We ran G0W0@ωB97X-D3(BJ)//ωB97X-D3(BJ) on gaseous Mo(C4H6) (name: (butadiene)molybdenum) (remark: not checked against measurements; a ground state's spin is unsure) and found that its EB of occupied level 13 (numbered from the HOMO, degenerate levels grouped) is 17.0 eV, its EB of occupied level 14 (numbered from the HOMO, degenerate levels grouped) is 19.8 eV, its EB of occupied level 15 (numbered from the HOMO, degenerate levels grouped) is 22.0 eV and its EB of occupied level 16 (numbered from the HOMO, degenerate levels grouped) is 24.4 eV.

When gaseous CF2Br (name: bromodifluoromethyl radical) is calculated with G0W0@ωB97X-D3(BJ)//ωB97X-D3(BJ) (remark: not checked against measurements), the EB of occupied level 13 (numbered from the HOMO, degenerate levels grouped) is 26.3 eV, the EB of occupied level 14 (numbered from the HOMO, degenerate levels grouped) is 38.8 eV and the EB of occupied level 15 (numbered from the HOMO, degenerate levels grouped) is 40.5 eV.

When gaseous 4-NCC6H4NH2 (name: 4-aminobenzonitrile) is calculated with G0W0@ωB97X-D3(BJ)//ωB97X-D3(BJ), the EB of occupied level 13 (numbered from the HOMO, degenerate levels grouped) is 18.0 eV and the EB of occupied level 14 (numbered from the HOMO, degenerate levels grouped) is 18.4 eV.

We ran G0W0@ωB97X-D3(BJ)//ωB97X-D3(BJ) on gaseous SCl3 (name: sulfur trichloride) (remark: not checked against measurements) and found that its EB of occupied level 13 (numbered from the HOMO, degenerate levels grouped) is 21.6 eV, its EB of occupied level 14 (numbered from the HOMO, degenerate levels grouped) is 22.1 eV, its EB of occupied level 15 (numbered from the HOMO, degenerate levels grouped) is 25.4 eV, its EB of occupied level 16 (numbered from the HOMO, degenerate levels grouped) is 25.8 eV and its EB of occupied level 17 (numbered from the HOMO, degenerate levels grouped) is 28.5 eV.

When gaseous Zr(NCO)(NMe2)3 (name: tris(dimethylamido)(isocyanato)zirconium) is calculated with G0W0@ωB97X-D3(BJ)//ωB97X-D3(BJ) (remark: not checked against measurements), the EB of occupied level 13 (numbered from the HOMO, degenerate levels grouped) is 16.5 eV, the EB of occupied level 14 (numbered from the HOMO, degenerate levels grouped) is 19.9 eV, the EB of occupied level 15 (numbered from the HOMO, degenerate levels grouped) is 23.0 eV, the EB of occupied level 16 (numbered from the HOMO, degenerate levels grouped) is 27.1 eV, the EB of occupied level 17 (numbered from the HOMO, degenerate levels grouped) is 27.3 eV and the EB of occupied level 18 (numbered from the HOMO, degenerate levels grouped) is 32.6 eV.

When gaseous CH2Ph (name: benzyl radical) is calculated with G0W0@ωB97X-D3(BJ)//ωB97X-D3(BJ) (remark: not checked against measurements), the EB of occupied level 13 (numbered from the HOMO, degenerate levels grouped) is 17.1 eV, the EB of occupied level 14 (numbered from the HOMO, degenerate levels grouped) is 19.0 eV, the EB of occupied level 15 (numbered from the HOMO, degenerate levels grouped) is 19.7 eV, the EB of occupied level 16 (numbered from the HOMO, degenerate levels grouped) is 21.3 eV, the EB of occupied level 17 (numbered from the HOMO, degenerate levels grouped) is 21.8 eV and the EB of occupied level 18 (numbered from the HOMO, degenerate levels grouped) is 23.6 eV.

We ran G0W0@ωB97X-D3(BJ)//ωB97X-D3(BJ) on gaseous Ru(iPrCp)2 (name: bis(isopropylcyclopentadienyl)ruthenium) (remark: not checked against measurements) and found that its EB of occupied level 13 (numbered from the HOMO, degenerate levels grouped) is 15.3 eV, its EB of occupied level 14 (numbered from the HOMO, degenerate levels grouped) is 16.6 eV, its EB of occupied level 15 (numbered from the HOMO, degenerate levels grouped) is 17.5 eV, its EB of occupied level 16 (numbered from the HOMO, degenerate levels grouped) is 17.8 eV, its EB of occupied level 17 (numbered from the HOMO, degenerate levels grouped) is 19.5 eV and its EB of occupied level 18 (numbered from the HOMO, degenerate levels grouped) is 22.1 eV.

We ran G0W0@ωB97X-D3(BJ)//ωB97X-D3(BJ) on gaseous InMe(NEtMe) (name: (ethylmethylamido)(methyl)indium) (remark: not checked against measurements) and found that its EB of occupied level 13 (numbered from the HOMO, degenerate levels grouped) is 19.0 eV, its EB of occupied level 14 (numbered from the HOMO, degenerate levels grouped) is 19.0 eV, its EB of occupied level 15 (numbered from the HOMO, degenerate levels grouped) is 21.0 eV, its EB of occupied level 16 (numbered from the HOMO, degenerate levels grouped) is 21.5 eV, its EB of occupied level 17 (numbered from the HOMO, degenerate levels grouped) is 23.7 eV and its EB of occupied level 18 (numbered from the HOMO, degenerate levels grouped) is 23.8 eV.

When gaseous AsCl2(OiPr) (name: dichloro(isopropoxy)arsine) is calculated with G0W0@ωB97X-D3(BJ)//ωB97X-D3(BJ), the EB of occupied level 13 (numbered from the HOMO, degenerate levels grouped) is 15.8 eV, the EB of occupied level 14 (numbered from the HOMO, degenerate levels grouped) is 16.7 eV and the EB of occupied level 15 (numbered from the HOMO, degenerate levels grouped) is 19.1 eV.

We ran G0W0@ωB97X-D3(BJ)//ωB97X-D3(BJ) on gaseous MnI(CO)5 (name: pentacarbonyliodomanganese) (remark: not checked against measurements) and found that its EB of occupied level 13 (numbered from the HOMO, degenerate levels grouped) is 19.8 eV, its EB of occupied level 14 (numbered from the HOMO, degenerate levels grouped) is 20.6 eV and its EB of occupied level 15 (numbered from the HOMO, degenerate levels grouped) is 35.6 eV.

We ran G0W0@ωB97X-D3(BJ)//ωB97X-D3(BJ) on gaseous WCl5(NMe3) (name: pentachloro(trimethylamine)tungsten) (remark: not checked against measurements) and found that its EB of occupied level 13 (numbered from the HOMO, degenerate levels grouped) is 13.6 eV, its EB of occupied level 14 (numbered from the HOMO, degenerate levels grouped) is 13.7 eV, its EB of occupied level 15 (numbered from the HOMO, degenerate levels grouped) is 13.9 eV, its EB of occupied level 16 (numbered from the HOMO, degenerate levels grouped) is 14.1 eV, its EB of occupied level 17 (numbered from the HOMO, degenerate levels grouped) is 14.1 eV and its EB of occupied level 18 (numbered from the HOMO, degenerate levels grouped) is 14.9 eV.

When gaseous SiMe3(NHtBu) (name: (tert-butylamino)trimethylsilane) is calculated with G0W0@ωB97X-D3(BJ)//ωB97X-D3(BJ), the EB of occupied level 13 (numbered from the HOMO, degenerate levels grouped) is 18.4 eV.

We ran G0W0@ωB97X-D3(BJ)//ωB97X-D3(BJ) on gaseous Ge(OH)(OtBu) (name: (tert-butoxo)(hydroxo)germanium) and found that its EB of occupied level 13 (numbered from the HOMO, degenerate levels grouped) is 17.4 eV and its EB of occupied level 14 (numbered from the HOMO, degenerate levels grouped) is 19.0 eV.

When gaseous Hf(NMe2)3(OEt) (name: tris(dimethylamido)(ethoxo)hafnium) is calculated with G0W0@ωB97X-D3(BJ)//ωB97X-D3(BJ) (remark: not checked against measurements), the EB of occupied level 13 (numbered from the HOMO, degenerate levels grouped) is 15.8 eV, the EB of occupied level 14 (numbered from the HOMO, degenerate levels grouped) is 19.6 eV, the EB of occupied level 15 (numbered from the HOMO, degenerate levels grouped) is 20.0 eV, the EB of occupied level 16 (numbered from the HOMO, degenerate levels grouped) is 22.6 eV, the EB of occupied level 17 (numbered from the HOMO, degenerate levels grouped) is 23.6 eV and the EB of occupied level 18 (numbered from the HOMO, degenerate levels grouped) is 26.8 eV.

When gaseous ZrF4(NMe3) (name: tetrafluoro(trimethylamine)zirconium) is calculated with G0W0@ωB97X-D3(BJ)//ωB97X-D3(BJ) (remark: not checked against measurements), the EB of occupied level 13 (numbered from the HOMO, degenerate levels grouped) is 17.6 eV, the EB of occupied level 14 (numbered from the HOMO, degenerate levels grouped) is 20.9 eV, the EB of occupied level 15 (numbered from the HOMO, degenerate levels grouped) is 24.0 eV, the EB of occupied level 16 (numbered from the HOMO, degenerate levels grouped) is 29.9 eV, the EB of occupied level 17 (numbered from the HOMO, degenerate levels grouped) is 34.6 eV and the EB of occupied level 18 (numbered from the HOMO, degenerate levels grouped) is 35.7 eV.

We ran G0W0@ωB97X-D3(BJ)//ωB97X-D3(BJ) on gaseous GaH(OiPr) (name: hydrido(isopropoxo)gallium) (remark: not checked against measurements) and found that its EB of occupied level 13 (numbered from the HOMO, degenerate levels grouped) is 15.8 eV, its EB of occupied level 14 (numbered from the HOMO, degenerate levels grouped) is 16.1 eV, its EB of occupied level 15 (numbered from the HOMO, degenerate levels grouped) is 19.4 eV, its EB of occupied level 16 (numbered from the HOMO, degenerate levels grouped) is 22.6 eV, its EB of occupied level 17 (numbered from the HOMO, degenerate levels grouped) is 24.4 eV and its EB of occupied level 18 (numbered from the HOMO, degenerate levels grouped) is 26.3 eV.